Q: What does DFT (r2SCAN) give for Sc6Sn2SiTe3 (C2/m) (at 2 GPa)?
A: The largest Sn–ligand distance in the first coordination shell is 2.864 Å and the volume change is -2.886 %.

Task: estimate the hybrid DFT (HSE06) result for alpha-SnS (Pnma, no. 62) ((001) biaxial strain, ε = +3%).
Answer: largest Sn–ligand distance in the first coordination shell 2.683 Å and relative change in the (001) interplanar spacing -3.634 %

Q: What does DFT-PBEsol give for CdPb3Sn2S6 (Pm, no. 6) (pressure: 1.5 GPa)?
A: The largest Sn–ligand distance in the first coordination shell is 3.039 Å and the volume change is -2.679 %.

Q: What does DFT (r2SCAN) give for Mg2Sn2Se3Te (Cm, no. 8) ((100) biaxial strain, ε = -2%)?
A: The largest Sn–ligand distance in the first coordination shell is 3.113 Å and the relative change in the (100) interplanar spacing is 1.512 %.

Task: estimate the r²SCAN+D3(BJ) result for SnPtS3Se (Cm, no. 8) (uniaxial [001] strain of +1%).
Answer: largest Sn–ligand distance in the first coordination shell 2.666 Å and mean transverse normal strain -0.358 %

Q: What does DFT (r2SCAN) give for Sn3Si6C (Imm2)?
A: The largest Sn–ligand distance in the first coordination shell is 2.566 Å.

Q: What does DFT (r2SCAN) give for HfMoSn2S8 (C2/m) (+0.75% biaxial strain in the (010) plane)?
A: The largest Sn–ligand distance in the first coordination shell is 2.617 Å and the relative change in the (010) interplanar spacing is -0.459 %.

Task: estimate the r²SCAN+D3(BJ) result for Sb2SnSe5 (P1) (-2.4% biaxial strain in the (001) plane).
Answer: largest Sn–ligand distance in the first coordination shell 2.564 Å and relative change in the (001) interplanar spacing 1.891 %